DFT results

Compound	System	Theory	Harmonic wavenumber [cm-1]
(001) face of silicon (2×1 structure, rest of the surface covered with H)	band of the Ge-H stretch of GeH bonded to three Si (one mode per cell) at the reacting site before the step I* + H* → HI(g) (at facing atoms of two dimer rows (Si-I and Ge-H)), 2.4 nm² cell	rev-vdW-DF2	1996